Calculated properties

## CaInVF6 [P312]
r2SCAN+U and HSE06 results
remark: signs depend on the cell's orientation
piezoelectric polarisation per unit strain, e14: 0.04 C/m2
piezoelectric polarisation per unit strain, e22: -0.50 C/m2

## MgV5O12 [P1]
r2SCAN+U results
first-neighbor distance r(V–O): 1.63 Å
first-neighbor distance r(Mg–O): 2.03 Å